r2SCAN+rVV10 gives hexagonal CdSe(101̄0)/KErTe₂(112̄0), fit 2 a separation work of 0.528 J/m², a minimum distance across the interface d_min of 2.76 Å and an interface dipole of 0.448 eV. r2SCAN+rVV10 predicts that Ba₃In₂O₆(001)/ZnTe(100) has a separation work of 0.896 J/m², a minimum distance across the interface d_min of 1.91 Å and an interface dipole of -1.99 eV. r2SCAN+rVV10 gives P-6m2 WN(10-10) on Pnma AlO2H(100) (remark: this method failed a lab check: work of separation) a separation work of 0.612 J/m². r2SCAN+rVV10 predicts that Ti₆Ge₅(110)/V₂AlC(0001) has a separation work of 4.51 J/m², a minimum distance across the interface d_min of 2.37 Å and a V_CPD of -0.427 eV.